Simulation summary

formula; case; functional; remark; energy relative to the polar Pca21 film [meV per formula unit]
antipolar orthorhombic (Pbca) HfO2 with Y on 6.25% of the cation sites and compensating vacancies on 1.56% of the O sites; clamped to the polar phase's (111) plane at -2% biaxial strain, in its own lowest orientation, one quasi-random Hf30Y2O63 cell; HSE06 on r2SCAN+rVV10 geometries; not checked against measurements; -10.4
La-substituted polar orthorhombic HfO2 with La on 6.25% of cation sites and 1.56% of the O sites vacant to compensate it; clamped to the polar phase's (001) plane at -3% biaxial strain, in its own lowest orientation, one quasi-random Hf30La2O63 cell; PBEsol; not checked against measurements; -56.1